an O vacancy near the interface of nitrided SiO2 on Si(001), 2.7 Å into the amorphous SiO2 from interface 1, at a site bonded to 2 Si | HISS (remark: one site in one model; shallow levels aren't counted) | thermodynamically stable charge state across the entire band gap of Si 0.00 e
interstitial oxygen near the interfaces of a HfO2/SiO2 bilayer dielectric on Si(001), 0.9 Å into the amorphous HfO2 from interface 2, the first interface of SiO2 with HfO2, bonded to 1 Hf + 1 O + 1 Si at charge 0, bonded to 1 Hf + 2 Si at charge -2 | HISS (remark: one site in one model; shallow levels aren't counted; includes a wider rearrangement of the stack; the defect moves or rebonds away from this site; its depth differs with its charge) | thermodynamically stable charge state across the entire band gap of Si -2 e
N dangling bond bonded to two Si, close to the interface of Si3N4 on (001) Si, 3.3 Å into the amorphous Si3N4 from interface 2 | r²SCAN (remark: one site in one model; shallow levels aren't counted) | thermodynamically stable charge state across the entire band gap of Si -1 e